{"formula": "SOCl2 adsorbed on the clean Si-Co-Si-terminated CoSi2(111) surface", "case": "molecularly adsorbed at 0.91 per nm²", "xc": "rev-vdW-DF2", "remark": "at best metastable, as a reacted form is lower in r2SCAN+rVV10", "shortest bond from adsorbate S to surface Co [Å]": 2.10}
{"formula": "atomic sulfur adsorbed on the clean (0001) facet of Co", "case": "at an adsorbate coverage of 1.19 per square nanometre", "xc": "r2SCAN+rVV10", "shortest bond from adsorbate S to surface Co [Å]": 2.19}